Relaxed structures from a DFT study of the reaction Si-H* + VCl4 → Si-VCl3* + HCl (ligand exchange on a hydrogen-ended surface) on Si(100)-(2×1), with one H on each dimer atom

They can include metastable forms and reference structures, such as a clean host or a free molecule. Learned potentials proposed many of the starting structures, and made any amorphous part.

A slab (Cl4H24Si56V, net moment 1.5 μB), relaxed in r2SCAN+rVV10 with the first 32 atoms held:
85
Lattice="10.8715 0 0 0 10.8715 0 0 0 27.5" pbc="T T F"
H 0.806 0.806 6.005
H 6.239 0.804 6
H 1.912 1.912 6.005
H 7.35 1.914 6
H 3.524 3.524 6.005
H 8.957 3.522 6
H 4.63 4.63 6.005
H 10.068 4.632 6
H 0.804 6.239 6
H 6.242 6.242 6.005
H 7.348 7.348 6.005
H 1.914 7.35 6
H 3.522 8.957 6
H 8.959 8.959 6.005
H 4.632 10.068 6
H 10.066 10.066 6.005
Si 0 0 6.928
Si 5.436 0 6.928
Si 2.718 2.718 6.928
Si 8.154 2.718 6.928
Si 0 5.436 6.928
Si 5.436 5.436 6.928
Si 2.718 8.154 6.928
Si 8.154 8.154 6.928
Si 4.077 1.359 8.287
Si 9.513 1.359 8.287
Si 1.359 4.077 8.287
Si 6.795 4.077 8.287
Si 4.077 6.795 8.287
Si 9.513 6.795 8.287
Si 1.359 9.513 8.287
Si 6.795 9.513 8.287
Si 8.129 0.025 9.648
Si 5.46 2.693 9.648
Si 10.847 2.74 9.646
Si 8.176 5.412 9.646
Si 2.697 5.457 9.647
Si 0.021 8.133 9.647
Si 5.414 8.178 9.645
Si 2.742 10.85 9.646
Si 1.359 1.359 10.918
Si 4.079 4.075 10.921
Si 6.795 6.795 10.917
Si 9.51 9.515 10.921
Si 6.795 1.359 11.092
Si 9.504 4.068 11.084
Si 1.359 6.795 11.08
Si 4.086 9.521 11.083
Si 10.868 0.005 12.238
Si 2.72 2.713 12.238
Si 5.441 5.434 12.237
Si 8.148 8.157 12.238
Si 5.44 0.004 12.509
Si 8.149 2.713 12.509
Si 10.865 5.429 12.476
Si 2.724 8.161 12.476
Si 9.59 1.278 13.748
Si 3.999 1.439 13.746
Si 1.425 3.999 13.712
Si 6.714 4.155 13.746
Si 4.155 6.729 13.712
Si 9.434 6.862 13.712
Si 6.876 9.435 13.747
Si 1.292 9.591 13.712
Si 4.893 3.262 14.947
Si 3.198 4.956 14.927
Si 10.392 8.634 14.927
Si 2.204 0.505 14.955
Si 0.513 2.214 14.955
Si 7.649 5.95 14.955
Si 5.94 7.641 14.955
Si 8.696 10.328 14.951
H 2.553 0.115 16.35
H 0.164 2.604 16.35
H 2.818 5.336 16.319
H 8.039 5.6 16.35
H 5.551 7.991 16.349
H 10.772 8.253 16.319
H 5.208 2.947 16.364
H 8.383 10.641 16.369
Cl 5.508 0.069 17.118
Cl 8.08 2.646 17.112
V 6.77 1.383 18.289
Cl 5.52 2.698 19.434
Cl 7.984 0.115 19.521

A slab (Cl4H24Si56V, net moment 1 μB), relaxed in r2SCAN+rVV10 with the first 32 atoms held:
85
Lattice="10.8715 0 0 0 10.8715 0 0 0 27.5" pbc="T T F"
H 0.806 0.806 6.005
H 6.239 0.804 6
H 1.912 1.912 6.005
H 7.35 1.914 6
H 3.524 3.524 6.005
H 8.957 3.522 6
H 4.63 4.63 6.005
H 10.068 4.632 6
H 0.804 6.239 6
H 6.242 6.242 6.005
H 7.348 7.348 6.005
H 1.914 7.35 6
H 3.522 8.957 6
H 8.959 8.959 6.005
H 4.632 10.068 6
H 10.066 10.066 6.005
Si 0 0 6.928
Si 5.436 0 6.928
Si 2.718 2.718 6.928
Si 8.154 2.718 6.928
Si 0 5.436 6.928
Si 5.436 5.436 6.928
Si 2.718 8.154 6.928
Si 8.154 8.154 6.928
Si 4.077 1.359 8.287
Si 9.513 1.359 8.287
Si 1.359 4.077 8.287
Si 6.795 4.077 8.287
Si 4.077 6.795 8.287
Si 9.513 6.795 8.287
Si 1.359 9.513 8.287
Si 6.795 9.513 8.287
Si 8.13 0.023 9.646
Si 5.459 2.695 9.646
Si 10.848 2.742 9.645
Si 8.177 5.412 9.645
Si 2.694 5.459 9.646
Si 0.023 8.131 9.646
Si 5.412 8.177 9.646
Si 2.742 10.848 9.645
Si 1.361 1.36 10.916
Si 4.077 4.077 10.918
Si 6.794 6.793 10.916
Si 9.513 9.513 10.92
Si 6.794 1.359 11.086
Si 9.513 4.078 11.085
Si 1.358 6.795 11.087
Si 4.076 9.513 11.085
Si 0.003 0.002 12.233
Si 2.718 2.718 12.235
Si 5.436 5.436 12.235
Si 8.152 8.15 12.234
Si 5.434 -0.001 12.491
Si 8.154 2.719 12.491
Si 10.87 5.437 12.494
Si 2.717 8.155 12.493
Si 9.593 1.283 13.724
Si 3.997 1.436 13.73
Si 1.436 3.997 13.728
Si 6.718 4.156 13.729
Si 4.156 6.718 13.728
Si 9.433 6.874 13.731
Si 6.871 9.432 13.724
Si 1.28 9.593 13.73
Si 3.226 4.928 14.949
Si 8.659 10.366 14.939
Si 2.209 0.508 14.958
Si 0.505 2.212 14.957
Si 4.929 3.225 14.951
Si 7.645 5.944 14.958
Si 5.942 7.648 14.957
Si 10.365 8.661 14.956
H 2.6 0.127 16.346
H 0.123 2.606 16.343
H 5.31 2.845 16.343
H 2.845 5.309 16.341
H 8.026 5.551 16.345
H 5.547 8.03 16.343
H 10.771 8.259 16.331
H 8.24 10.785 16.303
Cl 8.302 8.258 18.206
Cl 10.726 10.73 18.233
Cl 7.361 0.717 19.026
V 8.895 10.091 19.174
Cl 9.21 9.761 21.263

A slab (Cl4H24Si56V, net moment 1 μB), relaxed in r2SCAN+rVV10 with the first 32 atoms held:
85
Lattice="10.8715 0 0 0 10.8715 0 0 0 27.5" pbc="T T F"
H 0.806 0.806 6.006
H 6.239 0.804 6
H 1.912 1.912 6.006
H 7.35 1.914 6
H 3.524 3.524 6.006
H 8.957 3.522 6
H 4.63 4.63 6.006
H 10.068 4.632 6
H 0.804 6.239 6
H 6.242 6.242 6.006
H 7.348 7.348 6.006
H 1.914 7.35 6
H 3.522 8.957 6
H 8.959 8.959 6.006
H 4.632 10.068 6
H 10.066 10.066 6.006
Si 0 0 6.928
Si 5.436 0 6.928
Si 2.718 2.718 6.928
Si 8.154 2.718 6.928
Si 0 5.436 6.928
Si 5.436 5.436 6.928
Si 2.718 8.154 6.928
Si 8.154 8.154 6.928
Si 4.077 1.359 8.287
Si 9.513 1.359 8.287
Si 1.359 4.077 8.287
Si 6.795 4.077 8.287
Si 4.077 6.795 8.287
Si 9.513 6.795 8.287
Si 1.359 9.513 8.287
Si 6.795 9.513 8.287
Si 8.129 0.023 9.647
Si 5.459 2.692 9.646
Si 10.85 2.742 9.646
Si 8.177 5.416 9.645
Si 2.695 5.458 9.647
Si 0.021 8.131 9.647
Si 5.413 8.178 9.647
Si 2.745 10.848 9.645
Si 1.365 1.361 10.915
Si 4.076 4.072 10.918
Si 6.797 6.798 10.921
Si 9.507 9.51 10.921
Si 6.79 1.355 11.088
Si 9.512 4.08 11.083
Si 1.358 6.796 11.084
Si 4.08 9.516 11.088
Si 0.006 -0.001 12.222
Si 2.721 2.715 12.243
Si 5.438 5.431 12.228
Si 8.147 8.158 12.25
Si 5.434 0 12.508
Si 8.15 2.72 12.483
Si 10.869 5.439 12.492
Si 2.719 8.156 12.487
Si 9.594 1.284 13.702
Si 3.998 1.437 13.748
Si 1.434 4.002 13.727
Si 6.717 4.153 13.725
Si 4.155 6.715 13.712
Si 9.434 6.873 13.735
Si 1.281 9.591 13.721
Si 6.866 9.436 13.757
Si 0.496 2.214 14.944
Si 3.224 4.935 14.945
Si 8.679 10.374 14.934
Si 2.194 0.51 14.955
Si 4.928 3.236 14.959
Si 7.646 5.936 14.955
Si 5.936 7.628 14.958
Si 10.369 8.664 14.952
H 0.104 2.59 16.333
H 2.844 5.325 16.334
H 8.023 5.548 16.345
H 5.508 7.953 16.345
H 10.755 8.294 16.344
H 8.35 10.813 16.315
H 2.539 0.126 16.352
H 5.314 2.887 16.355
Cl 5.398 10.787 17.231
Cl 7.817 8.525 18.268
V 6.839 10.376 18.787
Cl 8.196 1.157 19.007
Cl 5.841 10.152 20.667

A slab (Cl3H23Si56V, net moment 1 μB), relaxed in r2SCAN+rVV10 with the first 32 atoms held:
83
Lattice="10.8715 0 0 0 10.8715 0 0 0 27.5" pbc="T T F"
H 0.806 0.806 6.005
H 6.239 0.804 6
H 1.912 1.912 6.005
H 7.35 1.914 6
H 3.524 3.524 6.005
H 8.957 3.522 6
H 4.63 4.63 6.005
H 10.068 4.632 6
H 0.804 6.239 6
H 6.242 6.242 6.005
H 7.348 7.348 6.005
H 1.914 7.35 6
H 3.522 8.957 6
H 8.959 8.959 6.005
H 4.632 10.068 6
H 10.066 10.066 6.005
Si 0 0 6.928
Si 5.436 0 6.928
Si 2.718 2.718 6.928
Si 8.154 2.718 6.928
Si 0 5.436 6.928
Si 5.436 5.436 6.928
Si 2.718 8.154 6.928
Si 8.154 8.154 6.928
Si 4.077 1.359 8.287
Si 9.513 1.359 8.287
Si 1.359 4.077 8.287
Si 6.795 4.077 8.287
Si 4.077 6.795 8.287
Si 9.513 6.795 8.287
Si 1.359 9.513 8.287
Si 6.795 9.513 8.287
Si 8.131 0.024 9.646
Si 5.463 2.693 9.642
Si 10.846 2.739 9.643
Si 8.176 5.412 9.645
Si 2.695 5.46 9.643
Si 0.02 8.134 9.643
Si 5.413 8.176 9.644
Si 2.743 10.847 9.641
Si 1.36 1.359 10.912
Si 4.083 4.077 10.91
Si 6.793 6.795 10.921
Si 9.512 9.515 10.923
Si 6.797 1.36 11.089
Si 9.505 4.068 11.085
Si 1.356 6.798 11.08
Si 4.08 9.516 11.083
Si 2.721 2.719 12.218
Si 5.442 5.427 12.234
Si 8.15 8.158 12.24
Si 0.008 10.868 12.237
Si 5.435 0.008 12.49
Si 8.147 2.714 12.506
Si 10.864 5.433 12.47
Si 2.719 8.159 12.478
Si 9.608 1.285 13.733
Si 3.991 1.442 13.72
Si 1.434 4.004 13.696
Si 4.153 6.72 13.705
Si 9.428 6.857 13.716
Si 6.862 9.44 13.739
Si 1.292 9.591 13.733
Si 6.709 4.149 13.751
Si 0.525 2.23 14.943
Si 4.892 3.239 14.946
Si 3.203 4.946 14.924
Si 5.932 7.64 14.945
Si 10.382 8.625 14.933
Si 2.215 0.515 14.953
Si 7.643 5.945 14.956
Si 8.687 10.339 14.951
H 2.613 0.142 16.341
H 0.161 2.661 16.32
H 2.814 5.328 16.313
H 5.511 7.994 16.33
H 10.753 8.225 16.32
H 5.203 2.871 16.355
H 8.028 5.586 16.352
Cl 7.929 2.34 17.056
V 8.485 0.27 17.26
Cl 10.522 0.119 17.948
Cl 7.097 9.748 18.079

A slab (Cl3H23Si56V, net moment 1 μB), relaxed in r2SCAN+rVV10 with the first 32 atoms held:
83
Lattice="10.8715 0 0 0 10.8715 0 0 0 27.5" pbc="T T F"
H 0.806 0.806 6.005
H 6.239 0.804 6
H 1.912 1.912 6.005
H 7.35 1.914 6
H 3.524 3.524 6.005
H 8.957 3.522 6
H 4.63 4.63 6.005
H 10.068 4.632 6
H 0.804 6.239 6
H 6.242 6.242 6.005
H 7.348 7.348 6.005
H 1.914 7.35 6
H 3.522 8.957 6
H 8.959 8.959 6.005
H 4.632 10.068 6
H 10.066 10.066 6.005
Si 0 0 6.928
Si 5.436 0 6.928
Si 2.718 2.718 6.928
Si 8.154 2.718 6.928
Si 0 5.436 6.928
Si 5.436 5.436 6.928
Si 2.718 8.154 6.928
Si 8.154 8.154 6.928
Si 4.077 1.359 8.287
Si 9.513 1.359 8.287
Si 1.359 4.077 8.287
Si 6.795 4.077 8.287
Si 4.077 6.795 8.287
Si 9.513 6.795 8.287
Si 1.359 9.513 8.287
Si 6.795 9.513 8.287
Si 8.129 0.023 9.646
Si 5.461 2.691 9.642
Si 10.849 2.741 9.644
Si 8.178 5.411 9.642
Si 2.694 5.458 9.643
Si 0.02 8.133 9.643
Si 5.414 8.18 9.643
Si 2.741 10.85 9.645
Si 1.359 1.361 10.921
Si 4.077 4.071 10.911
Si 6.795 6.794 10.913
Si 9.51 9.513 10.922
Si 6.793 1.356 11.089
Si 9.51 4.074 11.083
Si 1.356 6.797 11.08
Si 4.085 9.52 11.086
Si 10.867 0.002 12.239
Si 2.727 2.711 12.235
Si 5.434 5.432 12.218
Si 8.158 8.146 12.238
Si 5.439 0.006 12.507
Si 8.145 2.719 12.488
Si 10.867 5.435 12.479
Si 2.72 8.161 12.47
Si 9.585 1.293 13.735
Si 1.434 4.001 13.706
Si 6.712 4.161 13.72
Si 4.149 6.719 13.697
Si 9.435 6.863 13.733
Si 6.868 9.417 13.733
Si 1.295 9.596 13.717
Si 4.004 1.444 13.752
Si 0.512 2.221 14.944
Si 4.916 3.26 14.948
Si 3.208 4.949 14.925
Si 5.925 7.626 14.943
Si 10.398 8.645 14.936
Si 8.686 10.343 14.95
Si 2.207 0.511 14.955
Si 7.641 5.938 14.952
H 0.158 2.639 16.33
H 2.827 5.339 16.315
H 8.013 5.542 16.341
H 5.496 7.982 16.322
H 10.797 8.274 16.324
H 2.561 0.126 16.352
H 5.287 2.948 16.355
Cl 5.743 0.174 17.003
V 7.833 10.579 17.239
Cl 9.142 1.183 18.044
Cl 8.036 8.561 17.964

A slab (Cl3H23Si56V, net moment 1 μB), relaxed in r2SCAN+rVV10 with the first 32 atoms held:
83
Lattice="10.8715 0 0 0 10.8715 0 0 0 27.5" pbc="T T F"
H 0.806 0.806 6.006
H 6.239 0.804 6
H 1.912 1.912 6.006
H 7.35 1.914 6
H 3.524 3.524 6.006
H 8.957 3.522 6
H 4.63 4.63 6.006
H 10.068 4.632 6
H 0.804 6.239 6
H 6.242 6.242 6.006
H 7.348 7.348 6.006
H 1.914 7.35 6
H 3.522 8.957 6
H 8.959 8.959 6.006
H 4.632 10.068 6
H 10.066 10.066 6.006
Si 0 0 6.928
Si 5.436 0 6.928
Si 2.718 2.718 6.928
Si 8.154 2.718 6.928
Si 0 5.436 6.928
Si 5.436 5.436 6.928
Si 2.718 8.154 6.928
Si 8.154 8.154 6.928
Si 4.077 1.359 8.287
Si 9.513 1.359 8.287
Si 1.359 4.077 8.287
Si 6.795 4.077 8.287
Si 4.077 6.795 8.287
Si 9.513 6.795 8.287
Si 1.359 9.513 8.287
Si 6.795 9.513 8.287
Si 8.13 0.023 9.646
Si 5.461 2.691 9.642
Si 10.849 2.741 9.644
Si 8.178 5.411 9.642
Si 2.694 5.458 9.643
Si 0.021 8.133 9.644
Si 5.414 8.18 9.643
Si 2.741 10.85 9.646
Si 1.359 1.361 10.922
Si 4.077 4.071 10.911
Si 6.795 6.794 10.913
Si 9.51 9.513 10.922
Si 6.793 1.356 11.089
Si 9.51 4.074 11.084
Si 1.356 6.797 11.081
Si 4.085 9.52 11.086
Si 10.867 0.002 12.24
Si 2.727 2.712 12.235
Si 5.434 5.433 12.219
Si 8.158 8.146 12.237
Si 5.439 0.006 12.507
Si 8.145 2.72 12.489
Si 10.867 5.436 12.479
Si 2.721 8.161 12.471
Si 9.585 1.293 13.736
Si 1.434 4.001 13.707
Si 6.712 4.161 13.721
Si 4.149 6.719 13.698
Si 9.436 6.863 13.733
Si 6.868 9.417 13.733
Si 1.295 9.597 13.717
Si 4.005 1.444 13.753
Si 0.512 2.221 14.944
Si 4.916 3.261 14.949
Si 3.209 4.949 14.926
Si 5.926 7.626 14.943
Si 10.398 8.645 14.937
Si 2.207 0.511 14.955
Si 7.641 5.938 14.952
Si 8.684 10.343 14.95
H 0.16 2.639 16.33
H 2.827 5.338 16.316
H 8.014 5.544 16.342
H 5.5 7.983 16.323
H 10.795 8.275 16.324
H 2.561 0.126 16.353
H 5.288 2.949 16.356
Cl 5.736 0.175 16.996
V 7.827 10.587 17.238
Cl 9.123 1.205 18.039
Cl 8.037 8.573 17.971

A slab (Cl3H23Si56V, net moment 1 μB), relaxed in r2SCAN+rVV10 with the first 32 atoms held:
83
Lattice="10.8715 0 0 0 10.8715 0 0 0 27.5" pbc="T T F"
H 0.806 0.806 6.005
H 6.239 0.804 6
H 1.912 1.912 6.005
H 7.35 1.914 6
H 3.524 3.524 6.005
H 8.957 3.522 6
H 4.63 4.63 6.005
H 10.068 4.632 6
H 0.804 6.239 6
H 6.242 6.242 6.005
H 7.348 7.348 6.005
H 1.914 7.35 6
H 3.522 8.957 6
H 8.959 8.959 6.005
H 4.632 10.068 6
H 10.066 10.066 6.005
Si 0 0 6.928
Si 5.436 0 6.928
Si 2.718 2.718 6.928
Si 8.154 2.718 6.928
Si 0 5.436 6.928
Si 5.436 5.436 6.928
Si 2.718 8.154 6.928
Si 8.154 8.154 6.928
Si 4.077 1.359 8.287
Si 9.513 1.359 8.287
Si 1.359 4.077 8.287
Si 6.795 4.077 8.287
Si 4.077 6.795 8.287
Si 9.513 6.795 8.287
Si 1.359 9.513 8.287
Si 6.795 9.513 8.287
Si 8.131 0.024 9.646
Si 5.463 2.693 9.642
Si 10.845 2.739 9.643
Si 8.176 5.412 9.645
Si 2.695 5.46 9.643
Si 0.021 8.133 9.643
Si 5.413 8.176 9.644
Si 2.743 10.847 9.641
Si 1.36 1.359 10.912
Si 4.083 4.077 10.91
Si 6.793 6.795 10.921
Si 9.512 9.515 10.923
Si 6.798 1.361 11.089
Si 9.506 4.069 11.085
Si 1.356 6.798 11.08
Si 4.08 9.515 11.083
Si 2.722 2.719 12.217
Si 5.442 5.427 12.235
Si 8.152 8.158 12.239
Si 0.008 10.867 12.238
Si 5.434 0.008 12.489
Si 8.148 2.714 12.507
Si 10.865 5.433 12.47
Si 2.719 8.158 12.479
Si 9.609 1.285 13.733
Si 3.992 1.442 13.72
Si 1.435 4.004 13.695
Si 4.153 6.72 13.707
Si 9.429 6.858 13.716
Si 6.86 9.44 13.736
Si 1.291 9.59 13.733
Si 6.709 4.15 13.752
Si 0.528 2.229 14.941
Si 4.893 3.238 14.948
Si 3.204 4.945 14.924
Si 5.933 7.641 14.945
Si 10.381 8.626 14.935
Si 8.683 10.338 14.949
Si 2.216 0.514 14.953
Si 7.643 5.946 14.955
H 2.613 0.141 16.341
H 0.169 2.66 16.32
H 2.814 5.325 16.314
H 5.515 7.996 16.331
H 10.751 8.228 16.323
H 5.204 2.867 16.355
H 8.028 5.591 16.352
Cl 7.953 2.384 17.019
V 8.462 0.304 17.246
Cl 10.488 0.12 17.955
Cl 7.025 9.832 18.064
